DFT results

Ga$_4$In$_2$La (Cmm2) | PET-OMat-S (machine-learned potential) | highest zone-centre vibration of the computed cell: 206.4 cm⁻¹
ordered In$_{0.25}$Ga$_{0.75}$Sb (P-43m) | DFT-r2SCAN | highest zone-centre vibration of the computed cell: 209.3 cm⁻¹ | energy of mixing from InSb and GaSb in the F-43m structure: 16.18 meV/atom